Calculated properties

With r2SCAN, we obtain for the (001) surface of Ti3Zn2N in P4132 (5.1 Å film) a density of states within about 0.2 eV of the Fermi level of 1.040 states/eV per atom. With PBEsol, we obtain for a neutral Eu vacancy in EuHgSnS4 in Ama2 (28-atom cell) a mean outward shift of the defect site's first shell of neighbours of 0.103 Å and a largest shift of a host atom of 0.814 Å. Calculations on neutral La on the Y site (site 1 of 2) in La2Y3ScTe6 (lanthanum yttrium scandium telluride) in P-1, triclinic (36-atom supercell) with r2SCAN yield a density of states within about 0.4 eV of the Fermi level of 0.678 states/eV per atom. Calculations on Au incorporated on the Cu sublattice in Ir4CuAl5 intermetallic in P4/mmm, tetragonal (1 of 4 replaced) with r2SCAN yield a lattice constant a of 2.968 Å, a lattice constant c of 15.29 Å, a mean distance from the doped site to its 8 nearest neighbours of 2.642 Å and a change in volume per atom of 1.213 %.